Task: estimate the RPBE//r2SCAN+rVV10 result for the etch step (*O)3SiF + HBr(g) → (*O)2SiBrF + *OH (HBr breaking the Si-O back bond) on amorphous SiO2 with 4.1 OH per nm² (at the Si that starts bonded to F at 1.58, O at 1.60, O at 1.61 and O at 1.63 Å, whose 1.63 Å bond breaks, 1.45 nm² cell) (remark: not checked against measurements; one patch of a glass that a learned potential made; one site of one small amorphous model; the reference surface relaxed to a lower form; the surface is metastable, as it has a lower form).
Answer: reactant adsorption energy (negative if bound) 0.21 eV, product energy relative to the separated reactants -0.53 eV and relative energy of the product at the best site found (separated reactants as zero) -0.69 eV

Task: estimate the rev-vdW-DF2//r2SCAN+rVV10 result for the reaction SiHCl3(g) + H* → SiHCl2* + HCl(g) (exchange with a surface group; the two bonds swap partners) at a surface Ge atom on H-passivated Ge(001)-(2×1) (2.56 nm² surface cell) (remark: not checked against measurements).
Answer: adsorption energy before reaction (negative if bound) -0.26 eV, ΔE_rxn from the separated reactants to the separated products 0.37 eV, reaction energy excluding product desorption (separated reactants to adsorbed products) 0.20 eV and desorption energy E_des (gaseous product) 0.17 eV

Q: What does HSE06-D3(BJ)//r2SCAN+rVV10 give for the etch step (*Si)(*SiF)2SiF + H2O(g) → (*Si)(*SiF)2Si(OH) + HF(g) (H2O replacing F) on Si(110) surface with each topmost Si atom bonded to one F atom (1.25 nm² surface cell) (remark: not checked against measurements)?
A: The reactant adsorption energy (negative if bound) is -0.31 eV, the ΔE (separated reactants → separated products) is 0.16 eV and the final-state energy relative to the separated reactants (products still adsorbed) is 0.44 eV.